DFT results

CsNa<sub>3</sub> intermetallic [P4/mmm]
functional: DFT-PBE
density of states within about 0.4 eV of the Fermi level: 0.698 states/eV per atom

scandium indium nitride Sc<sub>3</sub>InN<sub>4</sub> [P2/c], Al<sub>In</sub>, 1 in every 4 substituted
functional: HSEsol
computed widest gap near the Fermi level: 1.931 eV
computed gap between filled and empty levels: 1.931 eV

barium tellurite [P2<sub>1</sub>/m], (0 0 1) facet, 6.8 Å thin film
functional: DFT-r2SCAN
ionization potential: 5.34 eV

indium gallium aluminum nitride InGaAlN<sub>3</sub> [P2<sub>1</sub>]
functional: PET-OMat-S (machine-learned potential)
formation energy: -0.64 eV/atom